Within DFT-HSE06, a neutral Nb vacancy (site 1 of 2) in C2 Nb1 Ta1 (space group P-1) (32 atoms per supercell, pure elements as reference) (remark: doubtful: it includes the strain energy of another functional's geometry) is found to have a ΔEf of 4.85 eV.

As measured, bulk Cd1 I2 (phase not stated) has a band gap of 3.1 eV (bulk). A sheet of Cd1 I2 (space group P-3m1) (layer count 2) was studied in HSE06+D3, where its calculated energy gap equals 3.38 eV.

Within GAM, a (010)-oriented surface of Co2 Cu1 Pt2 (space group Imm2) (film thickness 7.2 Å) (remark: doubtful: it includes the strain energy of another functional's geometry) is found to have a surface energy of 1.78 J m⁻².

Within DFT-PBEsol, a (10-10)-oriented surface of Pd1 Y1 Zn1 (space group P-62m) (film thickness 12.5 Å) is found to have a mean density of states in a window of roughly ±0.2 eV centred on EF of 0.757 states/eV per atom.

Within DFT (LDA), a (101)-oriented surface of Mn5 Mo1 V4 (space group P4/mmm) (film thickness 11.2 Å) is found to have a mean density of states in a window of roughly ±0.2 eV centred on EF of 0.799 states/eV per atom.

Sb substituting for P in Y8As4P3S (space group R-3m) (1 in 6) was studied in DFT-r2SCAN, where its substitutional energy equals 1.43 eV.

Measurements on MoSi2 (I4/mmm) find a refractive index of 4.752 (in the basal plane). beta-MoSi2 was studied in optB86b-vdW, where its strong-absorption onset (α = 10 μm⁻¹) equals 1.178 eV, its optical reflectivity at a wavelength of 589 nm equals 53.91 %, its refractive index n (λ = 589 nm) equals 4.885, its k at 589 nm equals 2.787, its refractive index n (λ = 193 nm) equals 2.127 and its k at 193 nm equals 3.683.

Within DFT-r2SCAN, the (100) surface of EuC2 (space group I4/mmm) (9.5 Å film) is found to have a surface energy of 1.07 J m⁻².